We ran DFT-r2SCAN on an O atom (bonded to 1 Ga and 3 Zn; 3.95 Å from the defect) at an O vacancy holding one H (charge +1; as H on metal; the missing O was bonded to 1 Ga and 3 Zn; nearest metals Ga at 1.8 Å, Zn at 2.1 Å, Zn at 2.6 Å, Zn at 2.8 Å and Ga at 3.2 Å) in a-Ga-Zn-O (cation ratio Ga:Zn = 1:5) (remark: not checked against measurements; a learned potential made the glass; without the cell's charged background, about 0.2 eV higher per unit of positive charge; with the core hole its sign may differ) and found that its initial-state ΔBE(O 1s) vs. the O mean in the defect-free film is 0.12 eV and its change in the atom's initial-state O 1s binding energy on introducing the defect is 0.25 eV.
We ran DFT-r2SCAN on an O atom (bonded to 4 In; 3.89 Å from the defect) at interstitial H (charge +1; as a hydroxyl; nearest metals Zn at 2.3 Å, Zn at 2.4 Å, In at 2.7 Å, Zn at 2.9 Å and Zn at 3.2 Å) in a-In-Zn-O (cation ratio In:Zn = 1:3) (remark: not checked against measurements; a learned potential made the glass; includes a lasting rearrangement of the glass; without the cell's charged background, about 0.2 eV higher per unit of positive charge; with the core hole its sign may differ) and found that its initial-state ΔBE(O 1s) vs. the O mean in the defect-free film is 0.42 eV and its change in the atom's initial-state O 1s binding energy on introducing the defect is 0.07 eV.
When an O atom (bonded to 1 In and 3 Ga; 3.08 Å from the defect) at interstitial H (charge +1; as a hydroxyl; nearest metals Ga at 2.5 Å, In at 2.6 Å, Ga at 2.6 Å, Ga at 2.7 Å and In at 2.8 Å) in amorphous In-Ga oxide (In:Ga = 1:5) is calculated with DFT-r2SCAN (remark: not checked against measurements; a learned potential made the glass; without the cell's charged background, about 0.2 eV higher per unit of positive charge; with the core hole its sign may differ), the initial-state ΔBE(O 1s) vs. the O mean in the defect-free film is 0.91 eV and the change in the atom's initial-state O 1s binding energy on introducing the defect is 0.32 eV.
We ran DFT-r2SCAN on an O atom (bonded to 1 In, 1 Ga and 2 Zn; 3.47 Å from the defect) at an O vacancy (charge +2; the missing O was bonded to 1 Ga and 2 Zn; nearest metals Zn at 2.4 Å, Zn at 2.5 Å, Ga at 3.0 Å, Zn at 3.1 Å and Ga at 3.3 Å) in amorphous In-Ga-Zn oxide (In:Ga:Zn = 1:1:2) (remark: not checked against measurements; a learned potential made the glass; without the cell's charged background, about 0.2 eV higher per unit of positive charge; with the core hole its sign may differ) and found that its initial-state ΔBE(O 1s) vs. the O mean in the defect-free film is -0.10 eV and its change in the atom's initial-state O 1s binding energy on introducing the defect is 0.00 eV.
When an O atom (bonded to 2 In and 1 Zn; to 2 In and 2 Zn without the defect; 1.68 Å from the defect) at interstitial H (charge +1; as a hydroxyl; nearest metals Zn at 2.4 Å, In at 2.5 Å, In at 2.6 Å, In at 2.7 Å and In at 3.0 Å) in amorphous oxide with a metal composition of In:Ga:Zn = 5:1:6 is calculated with DFT-r2SCAN (remark: not checked against measurements; a learned potential made the glass; the structure isn't a minimum in HSE06; without the cell's charged background, about 0.2 eV higher per unit of positive charge; with the core hole its sign may differ), the initial-state ΔBE(O 1s) vs. the O mean in the defect-free film is -0.13 eV and the change in the atom's initial-state O 1s binding energy on introducing the defect is 0.22 eV.
When an O atom (bonded to 2 Ga and 2 Zn; 2.73 Å from the defect) at an O vacancy (charge +2; the missing O was bonded to 4 Zn; nearest metals Zn at 1.8 Å, Zn at 2.1 Å, Zn at 2.4 Å, Zn at 2.5 Å and Ga at 3.0 Å) in a-Ga-Zn-O (cation ratio Ga:Zn = 1:1) is calculated with DFT-r2SCAN (remark: not checked against measurements; a learned potential made the glass; without the cell's charged background, about 0.2 eV higher per unit of positive charge; with the core hole its sign may differ), the initial-state ΔBE(O 1s) vs. the O mean in the defect-free film is 0.69 eV and the change in the atom's initial-state O 1s binding energy on introducing the defect is 0.22 eV.
When an O atom (bonded to 1 In, 1 Ga and 2 Zn; 3.35 Å from the defect) at interstitial H (charge +1; as a hydroxyl; nearest metals Ga at 2.5 Å, In at 2.7 Å, In at 3.0 Å, Zn at 3.0 Å and Ga at 3.1 Å) in amorphous oxide with a metal composition of In:Ga:Zn = 1:2:1 is calculated with DFT-r2SCAN (remark: not checked against measurements; a learned potential made the glass; without the cell's charged background, about 0.2 eV higher per unit of positive charge; with the core hole its sign may differ), the initial-state ΔBE(O 1s) vs. the O mean in the defect-free film is 0.16 eV and the change in the atom's initial-state O 1s binding energy on introducing the defect is -0.03 eV.
When an O atom (bonded to 1 In and 2 Ga; 3.44 Å from the defect) at interstitial H (charge -1; as H on metal; nearest metals Ga at 1.7 Å, In at 1.9 Å, In at 2.4 Å, Ga at 2.9 Å and Ga at 3.4 Å) in amorphous In-Ga oxide (In:Ga = 1:2) is calculated with DFT-r2SCAN (remark: not checked against measurements; a learned potential made the glass; usually not the lowest form at this charge; without the cell's charged background, about 0.2 eV higher per unit of positive charge; with the core hole its sign may differ), the initial-state ΔBE(O 1s) vs. the O mean in the defect-free film is -0.45 eV and the change in the atom's initial-state O 1s binding energy on introducing the defect is -0.24 eV.
When an O atom (bonded to 3 In; 3.67 Å from the defect) at an O vacancy (charge +2; the missing O was bonded to 4 In; nearest metals In at 2.3 Å, In at 2.4 Å, In at 2.6 Å, In at 2.7 Å and Ga at 3.3 Å) in amorphous oxide with a metal composition of In:Ga:Zn = 3:2:1 is calculated with DFT-r2SCAN (remark: not checked against measurements; a learned potential made the glass; the structure isn't a minimum in HSE06; without the cell's charged background, about 0.2 eV higher per unit of positive charge; with the core hole its sign may differ), the initial-state ΔBE(O 1s) vs. the O mean in the defect-free film is 0.16 eV and the change in the atom's initial-state O 1s binding energy on introducing the defect is 0.22 eV.
We ran DFT-r2SCAN on an O atom (bonded to 3 Ga; 3.93 Å from the defect) at interstitial H (charge -1; as a hydroxyl; nearest metals Ga at 2.1 Å, Ga at 2.3 Å, In at 2.4 Å, Zn at 2.7 Å and Zn at 3.2 Å) in amorphous oxide with a metal composition of In:Ga:Zn = 2:3:1 (remark: not checked against measurements; a learned potential made the glass; the structure isn't a minimum in HSE06; metals trap two of the electrons, and in HSE06 such forms are almost never as stable as charge +1; without the cell's charged background, about 0.2 eV higher per unit of positive charge; with the core hole its sign may differ) and found that its initial-state ΔBE(O 1s) vs. the O mean in the defect-free film is 0.61 eV and its change in the atom's initial-state O 1s binding energy on introducing the defect is 0.16 eV.
When an O atom (bonded to 1 In, 1 Ga and 1 Zn; 2.98 Å from the defect) at an O vacancy (charge +2; the missing O was bonded to 2 In and 1 Ga; nearest metals In at 2.2 Å, Ga at 2.8 Å, In at 3.0 Å, Zn at 3.2 Å and Ga at 3.3 Å) in amorphous oxide with a metal composition of In:Ga:Zn = 1:3:2 is calculated with DFT-r2SCAN (remark: not checked against measurements; a learned potential made the glass; without the cell's charged background, about 0.2 eV higher per unit of positive charge; with the core hole its sign may differ), the initial-state ΔBE(O 1s) vs. the O mean in the defect-free film is 0.09 eV and the change in the atom's initial-state O 1s binding energy on introducing the defect is 0.14 eV.
We ran DFT-r2SCAN on an O atom (bonded to 4 In; 3.45 Å from the defect) at an O vacancy with one H 3.3 Å away (charge -1; as H on metal; the missing O was bonded to 3 In; the metals nearest to the vacant site are In at 1.4 Å, In at 1.9 Å, In at 2.3 Å, In at 3.1 Å and In at 3.8 Å) in In₂O₃ in the amorphous phase (remark: not checked against measurements; a learned potential made the glass; metals trap two of the electrons, and in HSE06 such forms are almost never as stable as charge +1; without the cell's charged background, about 0.2 eV higher per unit of positive charge; with the core hole its sign may differ) and found that its initial-state ΔBE(O 1s) vs. the O mean in the defect-free film is 0.11 eV and its change in the atom's initial-state O 1s binding energy on introducing the defect is 0.07 eV.
When an O atom (bonded to 1 In and 3 Zn; 3.37 Å from the defect) at an O vacancy holding one H (charge +1; as H on metal; the missing O was bonded to 1 In and 3 Zn; nearest metals Zn at 1.9 Å, Zn at 2.0 Å, In at 2.3 Å, Zn at 2.6 Å and Zn at 3.4 Å) in a-In-Zn-O (cation ratio In:Zn = 1:2) is calculated with DFT-r2SCAN (remark: not checked against measurements; a learned potential made the glass; without the cell's charged background, about 0.2 eV higher per unit of positive charge; with the core hole its sign may differ), the initial-state ΔBE(O 1s) vs. the O mean in the defect-free film is -0.11 eV and the change in the atom's initial-state O 1s binding energy on introducing the defect is -0.27 eV.
We ran DFT-r2SCAN on an O atom (bonded to 2 In and 1 Zn; 3.90 Å from the defect) at an O vacancy (charge 0; the missing O was bonded to 1 In, 1 Ga and 1 Zn; nearest metals Ga at 1.4 Å, Zn at 1.6 Å, In at 2.1 Å, Zn at 3.3 Å and Zn at 3.4 Å) in amorphous oxide with a metal composition of In:Ga:Zn = 5:1:3 (remark: not checked against measurements; a learned potential made the glass; with the core hole its sign may differ) and found that its initial-state ΔBE(O 1s) vs. the O mean in the defect-free film is -0.08 eV and its change in the atom's initial-state O 1s binding energy on introducing the defect is -0.01 eV.
When an O atom (of a hydroxyl; neighbours Ga at 1.91 Å (which has 4 O), Ga at 1.98 Å (4 O); H at 0.988 Å; 0.99 Å from the defect) at interstitial H (charge -1; as a hydroxyl; nearest metals Ga at 2.5 Å, Ga at 2.5 Å, Ga at 2.7 Å, Ga at 2.9 Å and Zn at 2.9 Å) in amorphous oxide with a metal composition of In:Ga:Zn = 1:4:1 is calculated with DFT-r2SCAN (remark: not checked against measurements; a learned potential made the glass; metals trap two of the electrons, and in HSE06 such forms are almost never as stable as charge +1; includes a lasting rearrangement of the glass; without the cell's charged background, about 0.2 eV higher per unit of positive charge; with the core hole its sign may differ), the initial-state ΔBE(O 1s) vs. the O mean in the defect-free film is 0.54 eV and the change in the atom's initial-state O 1s binding energy on introducing the defect is 0.63 eV.
When an O atom (bonded to 2 In and 1 Ga; 3.07 Å from the defect) at an O vacancy (charge 0; the missing O was bonded to 3 In and 1 Ga; nearest metals Ga at 1.5 Å, In at 2.0 Å, In at 2.4 Å, In at 2.5 Å and Ga at 3.5 Å) in a-In-Ga-O (cation ratio In:Ga = 1:1) is calculated with DFT-r2SCAN (remark: not checked against measurements; a learned potential made the glass; with the core hole its sign may differ), the initial-state ΔBE(O 1s) vs. the O mean in the defect-free film is -0.10 eV and the change in the atom's initial-state O 1s binding energy on introducing the defect is 0.06 eV.
When an O atom (bonded to 3 Ga; 3.99 Å from the defect) at interstitial H (charge -1; as a hydroxyl; nearest metals Zn at 2.4 Å, Ga at 2.4 Å, Zn at 2.5 Å, Zn at 2.6 Å and Ga at 2.6 Å) in amorphous In-Ga-Zn oxide (In:Ga:Zn = 1:3:6) is calculated with DFT-r2SCAN (remark: not checked against measurements; a learned potential made the glass; metals trap two of the electrons, and in HSE06 such forms are almost never as stable as charge +1; includes a lasting rearrangement of the glass; without the cell's charged background, about 0.2 eV higher per unit of positive charge; with the core hole its sign may differ), the initial-state ΔBE(O 1s) vs. the O mean in the defect-free film is 0.56 eV and the change in the atom's initial-state O 1s binding energy on introducing the defect is 0.03 eV.
We ran DFT-r2SCAN on an O atom (bonded to 3 Ga; 3.12 Å from the defect) at interstitial H (charge -1; as H on metal; nearest metals Ga at 1.5 Å, Ga at 2.4 Å, Ga at 3.1 Å, Ga at 3.2 Å and Ga at 3.3 Å) in Ga₂O₃ in the amorphous phase (remark: not checked against measurements; a learned potential made the glass; usually not the lowest form at this charge; without the cell's charged background, about 0.2 eV higher per unit of positive charge; with the core hole its sign may differ) and found that its initial-state ΔBE(O 1s) vs. the O mean in the defect-free film is -0.46 eV and its change in the atom's initial-state O 1s binding energy on introducing the defect is -0.09 eV.
We ran DFT-r2SCAN on an O atom (bonded to 1 In and 3 Zn; 2.76 Å from the defect) at an O vacancy holding two H (charge +2; as one H on metal and a hydroxyl; the missing O was bonded to 3 In; nearest metals In at 1.9 Å, In at 2.3 Å, In at 2.7 Å, Zn at 3.3 Å and Zn at 3.4 Å) in a-In-Zn-O (cation ratio In:Zn = 1:1) (remark: not checked against measurements; a learned potential made the glass; includes a lasting rearrangement of the glass; without the cell's charged background, about 0.2 eV higher per unit of positive charge; with the core hole its sign may differ) and found that its initial-state ΔBE(O 1s) vs. the O mean in the defect-free film is 0.34 eV and its change in the atom's initial-state O 1s binding energy on introducing the defect is -0.17 eV.
When an O atom (neighbours In at 2.14 Å (which has 6 O), In at 2.16 Å (5 O), In at 2.17 Å (6 O), In at 2.27 Å (5 O); 2.53 Å from the defect) at an O vacancy holding two H (charge 0; as two H on metals; the missing O was bonded to 1 In and 2 Ga; nearest metals Ga at 2.0 Å, Ga at 2.1 Å, In at 2.4 Å, In at 2.9 Å and Ga at 3.6 Å) in a-In-Ga-O (cation ratio In:Ga = 2:1) is calculated with DFT-r2SCAN (remark: not checked against measurements; a learned potential made the glass; with the core hole its sign may differ), the initial-state ΔBE(O 1s) vs. the O mean in the defect-free film is 0.08 eV and the change in the atom's initial-state O 1s binding energy on introducing the defect is -0.30 eV.
We ran DFT-r2SCAN on an O atom (of a hydroxyl; neighbours Ga at 1.91 Å (which has 4 O), Ga at 1.94 Å (5 O); H at 0.970 Å; 0.97 Å from the defect) at interstitial H (charge +1; as a hydroxyl; nearest metals Ga at 2.4 Å, Ga at 2.5 Å, Ga at 2.9 Å, Ga at 3.0 Å and Ga at 3.0 Å) in a-Ga-Zn-O (cation ratio Ga:Zn = 5:1) (remark: not checked against measurements; a learned potential made the glass; without the cell's charged background, about 0.2 eV higher per unit of positive charge; with the core hole its sign may differ) and found that its initial-state ΔBE(O 1s) vs. the O mean in the defect-free film is 1.05 eV and its change in the atom's initial-state O 1s binding energy on introducing the defect is 1.27 eV.
When an O atom (bonded to 4 In; 3.78 Å from the defect) (the lower in shift of 2 such) at interstitial H (charge -1; as a hydroxyl; nearest metals In at 2.4 Å, In at 2.7 Å, In at 2.7 Å, In at 2.8 Å and Zn at 2.8 Å) in a-In-Zn-O (cation ratio In:Zn = 2:1) is calculated with DFT-r2SCAN (remark: not checked against measurements; a learned potential made the glass; the structure isn't a minimum in HSE06; it may ionize in a larger cell; metals trap two of the electrons, and in HSE06 such forms are almost never as stable as charge +1; without the cell's charged background, about 0.2 eV higher per unit of positive charge; with the core hole its sign may differ), the initial-state ΔBE(O 1s) vs. the O mean in the defect-free film is -0.07 eV and the change in the atom's initial-state O 1s binding energy on introducing the defect is 0.20 eV.
When an O atom (bonded to 2 In, 1 Ga and 1 Zn; 3.35 Å from the defect) at an O vacancy with one H 3.5 Å away (charge -1; as H on metal; the missing O was bonded to 2 In and 1 Zn; the metals nearest to the vacant site are In at 1.6 Å, Zn at 1.7 Å, Zn at 1.8 Å, In at 3.6 Å and Zn at 4.0 Å) in amorphous oxide with a metal composition of In:Ga:Zn = 2:1:2 is calculated with DFT-r2SCAN (remark: not checked against measurements; a learned potential made the glass; metals trap two of the electrons, and in HSE06 such forms are almost never as stable as charge +1; without the cell's charged background, about 0.2 eV higher per unit of positive charge; with the core hole its sign may differ), the initial-state ΔBE(O 1s) vs. the O mean in the defect-free film is -0.19 eV and the change in the atom's initial-state O 1s binding energy on introducing the defect is -0.24 eV.
We ran DFT-r2SCAN on an O atom (bonded to 2 In, 1 Ga and 1 Zn; 3.57 Å from the defect) at an O vacancy with one H 3.2 Å away (charge -1; as H on metal; the missing O was bonded to 3 In and 1 Ga; the metals nearest to the vacant site are Zn at 1.4 Å, In at 1.8 Å, In at 2.3 Å, Ga at 3.0 Å and Ga at 3.5 Å) in InGaZnO₄ (amorphous, low density, 5.53 g/cm³) (remark: not checked against measurements; a learned potential made the glass; metals trap two of the electrons, and in HSE06 such forms are almost never as stable as charge +1; includes a lasting rearrangement of the glass; without the cell's charged background, about 0.2 eV higher per unit of positive charge; with the core hole its sign may differ) and found that its initial-state ΔBE(O 1s) vs. the O mean in the defect-free film is 0.29 eV and its change in the atom's initial-state O 1s binding energy on introducing the defect is -0.04 eV.
When an O atom (bonded to 2 In, 1 Ga and 1 Zn; to 1 In, 1 Ga and 1 Zn without the defect; 2.76 Å from the defect) at an O vacancy (charge +2; the missing O was bonded to 3 In and 1 Zn; nearest metals In at 2.3 Å, In at 2.3 Å, In at 2.4 Å, Zn at 2.8 Å and Zn at 3.3 Å) in amorphous In-Ga-Zn oxide (In:Ga:Zn = 2:1:3) is calculated with DFT-r2SCAN (remark: not checked against measurements; a learned potential made the glass; without the cell's charged background, about 0.2 eV higher per unit of positive charge; with the core hole its sign may differ), the initial-state ΔBE(O 1s) vs. the O mean in the defect-free film is 0.31 eV and the change in the atom's initial-state O 1s binding energy on introducing the defect is 0.24 eV.
When an O atom (bonded to 1 Ga and 3 Zn; 3.38 Å from the defect) at an O vacancy (charge +2; the missing O was bonded to 4 Zn; nearest metals Zn at 1.9 Å, Zn at 2.1 Å, Zn at 2.4 Å, Zn at 3.0 Å and Zn at 3.3 Å) in a-Ga-Zn-O (cation ratio Ga:Zn = 1:2) is calculated with DFT-r2SCAN (remark: not checked against measurements; a learned potential made the glass; without the cell's charged background, about 0.2 eV higher per unit of positive charge; with the core hole its sign may differ), the initial-state ΔBE(O 1s) vs. the O mean in the defect-free film is 0.38 eV and the change in the atom's initial-state O 1s binding energy on introducing the defect is -0.04 eV.
We ran DFT-r2SCAN on an O atom (bonded to 1 Ga and 2 Zn; 3.86 Å from the defect) at an O vacancy with one H 2.0 Å away (charge -1; as H on metal; the missing O was bonded to 2 Ga and 2 Zn; the metals nearest to the vacant site are Ga at 1.5 Å, Zn at 1.6 Å, Ga at 2.0 Å, Zn at 2.7 Å and Zn at 2.8 Å) in a-Ga-Zn-O (cation ratio Ga:Zn = 2:1) (remark: not checked against measurements; a learned potential made the glass; metals trap two of the electrons; without the cell's charged background, about 0.2 eV higher per unit of positive charge; with the core hole its sign may differ) and found that its initial-state ΔBE(O 1s) vs. the O mean in the defect-free film is -0.20 eV and its change in the atom's initial-state O 1s binding energy on introducing the defect is 0.19 eV.
We ran DFT-r2SCAN on an O atom (bonded to 3 In; 3.40 Å from the defect) at an O vacancy holding two H (charge 0; as two H on metals; the missing O was bonded to 2 In and 1 Zn; nearest metals Zn at 2.0 Å, In at 2.2 Å, In at 2.5 Å, Zn at 2.7 Å and In at 3.5 Å) in amorphous In-Zn oxide (In:Zn = 5:1) (remark: not checked against measurements; a learned potential made the glass; includes a lasting rearrangement of the glass; with the core hole its sign may differ) and found that its initial-state ΔBE(O 1s) vs. the O mean in the defect-free film is -0.59 eV and its change in the atom's initial-state O 1s binding energy on introducing the defect is -0.10 eV.
We ran DFT-r2SCAN on an O atom (bonded to 2 In and 2 Ga; 2.79 Å from the defect) at an O vacancy with one H 3.6 Å away (charge -1; as H on metal; the missing O was bonded to 3 In and 1 Ga; the metals nearest to the vacant site are Ga at 1.3 Å, In at 1.7 Å, In at 2.6 Å, In at 2.6 Å and In at 3.7 Å) in a-In-Ga-O (cation ratio In:Ga = 3:1) (remark: not checked against measurements; a learned potential made the glass; metals trap two of the electrons, and in HSE06 such forms are almost never as stable as charge +1; without the cell's charged background, about 0.2 eV higher per unit of positive charge; with the core hole its sign may differ) and found that its initial-state ΔBE(O 1s) vs. the O mean in the defect-free film is 0.54 eV and its change in the atom's initial-state O 1s binding energy on introducing the defect is -0.19 eV.
We ran DFT-r2SCAN on an O atom (bonded to 3 In and 1 Zn; 3.51 Å from the defect) at interstitial H (charge -1; as H on metal; nearest metals Ga at 1.8 Å, In at 1.9 Å, Zn at 3.0 Å, In at 3.4 Å and In at 3.4 Å) in amorphous In-Ga-Zn oxide (In:Ga:Zn = 3:1:1) (remark: not checked against measurements; a learned potential made the glass; usually not the lowest form at this charge; without the cell's charged background, about 0.2 eV higher per unit of positive charge; with the core hole its sign may differ) and found that its initial-state ΔBE(O 1s) vs. the O mean in the defect-free film is 0.61 eV and its change in the atom's initial-state O 1s binding energy on introducing the defect is 0.04 eV.